We ran G0W0 with spin-orbit coupling on As4CdMg3Zn2 [No. 105] and found that its computed band gap is 1.03 eV.
When the (010) surface of Li7AlNb2O10 [P2/c] is calculated with r2SCAN, the surface energy σ is 0.86 J/m^2.
When Cs2W2O7 [P21212] is calculated with r²SCAN+U+rVV10, the shear modulus is 33 GPa and the tensile modulus is 83 GPa.
We ran HSE06 on Ba2K2O3 [No. 166] and found that its computed band gap is 3.80 eV.
We ran r2SCAN on BeCu7Sc4 [No. 164] and found that its mean atomic volume is 14.5 Å^3/atom.
When the (001) surface of LiAg2VS4 [I-4] is calculated with r²SCAN+rVV10 (remark: may be polar), the surface energy σ is 0.90 J/m^2.
We ran r2SCAN on Co4Pt5 [I4/mmm] and found that its mass density is 16.42 g/cm^3, its energy relative to competing phases is 38 meV/atom, its atomisation energy per atom is 5.36 eV/atom and its Fermi-level density of states is 0.60 per eV per atom.
When Be4Te3Se [I-42m] is calculated with r²SCAN+rVV10, the mean atomic volume is 21.0 Å^3/atom.